MoAu₅ in P2/m, (001) biaxial strain, ε = +1.6% by r2SCAN meta-GGA -> density of states within about 0.4 eV of the Fermi level 0.483 states/eV per atom, largest spin moment on one atom 2.240 μB